Computed values

Within BEEF-vdW, Sr2Pd3ZnAl2Ga2 [I212121] (remark: doubtful: it includes the strain energy of another functional's geometry) is found to have a ΔE_mix vs. P-4m2 Sr2Pd3ZnGa4 and P-4m2 Sr2Pd3ZnAl4 of 1.403 meV atom⁻¹.